Computed values

rhodium oxide RhO₂, two-dimensional crystal, in the PtO₂ lattice by DFT (PBEsol) => ⟨dNN⟩ 2.004 angstrom, thickness t measured between outermost atomic centres 1.768 angstrom, average Rh-site bond length (6 nearest neighbors) 2.004 angstrom
ZnAl intermetallic (space group Pm3̄m), in the ZnRh lattice by DFT (PBEsol) => ⟨dNN⟩ 2.577 angstrom, average Al-site bond length (8 nearest neighbors) 2.577 angstrom
Ti₃Si₃N₈ (space group R3̄m), in the Ge₃Si₃N₈ lattice by DFT (PBE) => ⟨dNN⟩ 1.897 angstrom, mean first-shell distance at the Ti site 1.945 angstrom
indium gallium aluminum arsenide InGaAl₅As₇ (space group Cm), ε = +2% along [010], all other strain components zero by DFT (PBE) => ⟨dNN⟩ 2.502 angstrom, d_min(Al–first shell) 2.475 angstrom, maximum first-shell bond length around aluminum 2.523 angstrom
magnesium cadmium zinc oxide Mg₃CdZn₄O₈ (space group Pm), ε = +2% along [001], all other strain components zero by DFT (PBEsol) => ⟨dNN⟩ 1.994 angstrom, d_min(Mg–first shell) 1.974 angstrom, maximum first-shell bond length around magnesium 2.019 angstrom
Sc3Al2N5 (space group R-3m), -4.5% biaxial strain in the (0001) plane, other dimensions held by DFT (PBEsol) => ⟨dNN⟩ 2.069 angstrom, d_min(Sc–first shell) 2.139 angstrom, maximum first-shell bond length around scandium 2.140 angstrom
strontium hafnium titanium oxide Sr₂HfTiO₆ (space group P4/mmm), (001) in-plane biaxial strain of +3%, no out-of-plane cell relaxation by DFT (PBEsol) => ⟨dNN⟩ 2.179 angstrom, d_min(Sr–first shell) 2.876 angstrom, maximum first-shell bond length around strontium 2.906 angstrom
GeSSe, sheet by DFT (PBEsol) => ⟨dNN⟩ 2.463 angstrom, thickness t measured between outermost atomic centres 2.908 angstrom, lattice parameter along the a axis 3.477 angstrom, average Ge-site bond length (6 nearest neighbors) 2.480 angstrom
InB₃N₂P₂ (space group Cm), in the GaB₃N₂P₂ lattice by rev-vdW-DF2 => ⟨dNN⟩ 1.735 angstrom, average In-site bond length (4 nearest neighbors) 2.115 angstrom
hafnium zirconium titanium nitride Hf₂ZrTiN₄ (space group C2/m), shear strain of +1.5% between the [001] and [010] directions by DFT (r2SCAN) => ⟨dNN⟩ 2.205 angstrom, d_min(Zr–first shell) 2.263 angstrom, maximum first-shell bond length around zirconium 2.283 angstrom
cesium potassium tin bromide CsKSn₂Br₆ (space group P4/mmm), in the CsKSn₂I₆ lattice by DFT (PBEsol) => ⟨dNN⟩ 3.318 angstrom, average Br-site bond length (2 nearest neighbors) 3.074 angstrom
calcium fluoride CaF₂ (space group Pnma), ε = -3% along [010], all other strain components zero by DFT (r2SCAN) => ⟨dNN⟩ 2.311 angstrom, d_min(Ca–first shell) 2.264 angstrom, maximum first-shell bond length around calcium 2.416 angstrom